r2SCAN, from the Fermi surface run on Zr2CN (R-3m) finished: ⟨ħω_p⟩ = 6.46 eV
r2SCAN, from the Fermi surface run on TiW3N4 (Pm-3m) finished: ⟨ħω_p⟩ = 8.39 eV
r2SCAN, from the Fermi surface run on TaW3 (Immm) finished: ⟨ħω_p⟩ = 6.47 eV
r2SCAN+rVV10, from the Fermi surface run on ThBiSb (I4/mmm) finished: ⟨ħω_p⟩ = 4.45 eV
r2SCAN+rVV10, from the Fermi surface run on Ag3CdIn4 (P1) finished: ⟨ħω_p⟩ = 5.75 eV
r2SCAN, from the Fermi surface run on Sr2CaGa8 (Immm) finished: ⟨ħω_p⟩ = 3.85 eV
r2SCAN+rVV10, from the Fermi surface run on TlSb2O6 (P-31m) finished: ⟨ħω_p⟩ = 2.59 eV
r2SCAN+rVV10, from the Fermi surface run on PdTe4 (Pmna) finished: ⟨ħω_p⟩ = 3.00 eV
r2SCAN, from the Fermi surface run on ScZrCu2 (Fm-3m) finished: ⟨ħω_p⟩ = 4.36 eV
r2SCAN, from the Fermi surface run on LiZn5N4 (P-42m) finished: ⟨ħω_p⟩ = 3.06 eV
r2SCAN+rVV10, from the Fermi surface run on Sm11Ni4In9 (Cmmm) finished: ⟨ħω_p⟩ = 2.35 eV
r2SCAN, from the Fermi surface run on W2OsN (P63/mmc) finished: ⟨ħω_p⟩ = 4.08 eV